gaseous TiOF2 (name: difluorooxotitanium) was studied in binary-encounter-Bethe (BEB) theory on G0W0 levels//ωB97X-D3(BJ) (remark: not checked against measurements), where its 200 eV total electron ionisation (EI) cross-section equals 6.55 Å², its 500 eV total electron ionisation (EI) cross-section equals 4.29 Å² and its 1000 eV total electron ionisation (EI) cross-section equals 2.72 Å².
Within binary-encounter-Bethe (BEB) theory on G0W0 levels//ωB97X-D3(BJ), gaseous C2N2 (name: cyanogen) (remark: not checked against measurements) is found to have a 200 eV total electron ionisation (EI) cross-section of 4.94 Å², a 500 eV total electron ionisation (EI) cross-section of 3.02 Å² and a 1000 eV total electron ionisation (EI) cross-section of 1.86 Å².
Within binary-encounter-Bethe (BEB) theory on G0W0 levels//ωB97X-D3(BJ), gaseous CF3C≡CF (name: tetrafluoropropyne) (remark: not checked against measurements) is found to have a 200 eV total electron ionisation (EI) cross-section of 8.37 Å², a 500 eV total electron ionisation (EI) cross-section of 5.47 Å² and a 1000 eV total electron ionisation (EI) cross-section of 3.47 Å².
Within binary-encounter-Bethe (BEB) theory on G0W0 levels//ωB97X-D3(BJ), gaseous NbF4(NCO) (name: tetrafluoro(isocyanato)niobium) (remark: not checked against measurements) is found to have a 200 eV total electron ionisation (EI) cross-section of 11.5 Å², a 500 eV total electron ionisation (EI) cross-section of 7.54 Å² and a 1000 eV total electron ionisation (EI) cross-section of 4.77 Å².
gaseous CHF2CF2CHF2 (name: 1,1,2,2,3,3-hexafluoropropane) was studied in binary-encounter-Bethe (BEB) theory on G0W0 levels//ωB97X-D3(BJ) (remark: not checked against measurements), where its 200 eV total electron ionisation (EI) cross-section equals 11.1 Å², its 500 eV total electron ionisation (EI) cross-section equals 7.39 Å² and its 1000 eV total electron ionisation (EI) cross-section equals 4.71 Å².
gaseous POF3 (name: phosphoryl fluoride) was studied in binary-encounter-Bethe (BEB) theory on G0W0 levels//ωB97X-D3(BJ) (remark: not checked against measurements), where its 200 eV total electron ionisation (EI) cross-section equals 6.35 Å², its 500 eV total electron ionisation (EI) cross-section equals 4.19 Å² and its 1000 eV total electron ionisation (EI) cross-section equals 2.67 Å².